HSE06-D3(BJ)//r2SCAN+rVV10 gives the reaction N-H* + MgCp2 → N-Mg(C5H5)* + CpH (first ligand exchange) on dimerized silicon (100)-(2×1) whose dimers each carry one hydrogen atom and one NH2 group, the latter always on the same side of the row (periodic cell with a 1.18 nm² cross section) (remark: r2SCAN+rVV10 missed its lab check on barriers) an E_act (adsorbed reactants → TS) of 0.91 eV, a TS energy relative to isolated reactants of -0.16 eV, a reverse barrier height measured from the adsorbed product state of 0.40 eV and an overall activation energy (maximum energy increase from any state to any later state, including desorption) of 0.93 eV.
rev-vdW-DF2//r2SCAN+rVV10 gives the reaction Mo(PhEt)2 → Mo(PhEt)* + PhEt (Mo(PhEt)2 = bis(ethylbenzene)molybdenum) on methylated amorphous SiO2 (a model of SiOCH), with 2.8 Si-CH3 and 1.4 OH per nm² (1.45 nm² cell) (remark: r2SCAN+rVV10 missed its lab check on barriers; a higher saddle may lie on the way; a lower path may exist; an approximate top, which may be no true saddle; one patch of a glass that a learned potential made; the saddle covers only part of the step; the saddle may be that of another motion; the slab may have a lower form) a surface reaction barrier starting from the adsorbed state of 2.46 eV and an ETS relative to the separated reactants of 1.66 eV.
rev-vdW-DF2//r2SCAN+rVV10 predicts that the reaction Si3H8(g) → SiH(SiH3)2* + H* (dissociative adsorption; SiH(SiH3)2 goes to the Ge atom and H to the Si atom) at the two atoms of one dimer (bare Si and bare Ge) on clean Si(001)-(2×1) surface (2.36 nm² slab cell) (remark: r2SCAN+rVV10 missed its lab check on barriers) has a barrier height referenced to the adsorbed state of 0.39 eV, an ETS relative to separated reactants of -0.44 eV, a reverse barrier height Eb,rev of 1.78 eV and a max(Ej − Ei) over all states i and later states j of the reaction path of 0.39 eV.
HSE06-D3(BJ)//r2SCAN+rVV10 predicts that the reaction N-H* + ZrCp(NMe2)3 → N-Zr(C5H5)(NMe2)2* + HNMe2 (ZrCp(NMe2)3 = (cyclopentadienyl)tris(dimethylamido)zirconium) on a-Si3N4 slab terminated by NH2 (4.3 nm⁻²) and NH (4.3 nm⁻²) (lateral cell area: 1.16 nm²) (remark: r2SCAN+rVV10 missed its lab check on barriers; its edge-sharing tetrahedra may be unusually reactive; one patch of a glass that a learned potential made; the slab has a lower form) has a surface reaction barrier starting from the adsorbed state of 0.53 eV and an ETS relative to the separated reactants of -0.69 eV.
HSE06-D3(BJ)//r2SCAN+rVV10 predicts that the reaction C (second layer) + Si (top layer) → C (top layer) + Si (second layer) (direct exchange between the top two layers; the two bonded atoms swap places directly, with no adatom or vacancy to help) on hydrogen-terminated Si(001)-2×1 surface, in-plane strain −1.5% (positive = tensile) (2.29 nm² slab cell) (remark: not checked against measurements; a spin crossing wasn't calculated; a structure isn't fully relaxed; its electronic state is in doubt) has an activation energy barrier (Ea) of 3.09 eV and a reverse barrier height Eb,rev of 3.47 eV.